Calculated properties

| crystal | space group | case | functional | remark | strain along the (001) plane normal [%] |
|---|---|---|---|---|---|
| tetragonal Ba2HfRuO6 | P4/mmm, no. 123 | (001) biaxial strain, ε = -1.6% | r2SCAN | not the ground state | 1.162 |
| tetragonal La2ScAlO6 | I4/m, no. 87 | (001) biaxial strain, ε = +3% | r2SCAN | - | -1.775 |
| tetragonal BaSrNbTiO6 | P4mm, no. 99 | (001) biaxial strain, ε = +2.4% | PBEsol | - | -1.262 |
| tetragonal LiAgGa2S4 | I-42m, no. 121 | (001) biaxial strain, ε = -1.2% | PBEsol | - | 1.323 |
| tetragonal CsAgF3 | I4/mcm, no. 140 | (001) biaxial strain, ε = +0.8% | r2SCAN | - | -0.633 |
| tetragonal ordered Ge0.5Si2.5N4 | I-4, no. 82 | (001) biaxial strain, ε = +0.8% | PBE | - | -0.838 |
| tetragonal Hg2SnSe4 | I-4, no. 82 | (001) biaxial strain, ε = -1% | LDA | - | 1.208 |
| tetragonal PtCu3Al4 | P4/mmm, no. 123 | (001) biaxial strain, ε = -1.5% | PBEsol | - | 2.260 |